DFT results

crystal; system; functional; total spin population on the C atoms [electrons]; total spin population on the P atoms [electrons]; total spin population on the Si atoms [electrons]
4H-carborundum; P substitutional on Si next to a C-site vacancy (P_Si–V_C), 4H polytype, charge +2, spin 1/2, on the quasi-cubic site of C and the quasi-cubic site of Si, about C3v symmetry; hybrid DFT (HSE06); 0.29; 0.36; 0.35